First-principles data

compound, system, theory, computed thin-slab band gap including surface states before the reaction [eV], top of the slab's occupied states referenced to vacuum before the step [eV], vacuum-aligned lowest empty level of the slab before the surface reaction [eV], computed thin-slab band gap with surface states for the activated complex [eV], "computed E_gap (thin slab, incl. surface states, after reaction, any gas product removed) [eV]", "E_HOMO (slab, vs. vacuum, after reaction, any gas product removed) [eV]"
α-cristobalite SiO2(101) with 4.9 single silanols per nm², "reaction O-SnBr3* + H2O → O-SnBr2(OH)* + HBr (co-reactant's ligand exchange; following O-H* + SnBr4 → O-SnBr3* + HBr; the grafted Sn is bonded to one O of the surface), 1.63 nm² cell", HSE06-D3(BJ)//r2SCAN+rVV10, 4.89, -8.59, -3.71, 3.47, 5.32, -8.77